unsupported 8-cation-layer (101) slab cleaved from ferroelectric o-Hf$_{0.5}$Zr$_{0.5}$O$_2$ (Pca21), +3% in-plane biaxial strain, no adsorbates, polar axis along [001], Hf and Zr on alternating planes by LDA on r²SCAN+rVV10 geometries (remark: not checked against measurements; includes the effect of the field from its faces' net charge; it may have no barrier to the lower form; only metastable) => (E$_{slab}$ − N·E$_{bulk}$)/(2A), with E$_{bulk}$ at the same strain as the slab 1.789 J m⁻², formation energy from unstrained monoclinic (P21/c) bulk 685.3 meV per cation
a free-standing (111) film of 5 cation layers cut from rhombohedral (R3) HfO2, indexed on a 5.1 × 5.1 × 5.1 Å cell, with 2 H2O taken up on each face per 44 Å² cell, faces named by its polarization as cut by PBEsol on r²SCAN+rVV10 geometries (remark: not checked against measurements; the film left that phase as it relaxed, and what it became depends on the search) => surface excess energy per unit area relative to the parent crystal and gaseous H$_2$O at 0 K, averaged over both sides -0.018 J m⁻², E$_{rel}$ w.r.t. monoclinic P21/c bulk and H$_2$O(g) at 0 K 187.5 meV per cation
unsupported 8-cation-layer (011) slab cleaved from ferroelectric o-ZrO$_2$ (Pca21), polar axis along c, 2 O per surface replaced by 2 F each, per 38 Å² cell by LDA on r²SCAN+rVV10 geometries (remark: not checked against measurements; includes the effect of the field from its faces' net charge; it may have no barrier to the lower form; only metastable) => slab excess energy over the bulk crystal and isolated HF and H$_2$O at 0 K, divided by the combined area of both faces -0.260 J m⁻², ΔE vs. bulk m-phase (P21/c) and free HF and H$_2$O at 0 K -36.5 meV per cation